DFT results

Task: estimate the r²SCAN result for Fe2GeAs (space group P-6m2).
Answer: energy by which the lowest altermagnetic ordering is favored over its best non-AM competitor -190.1 meV per magnetic atom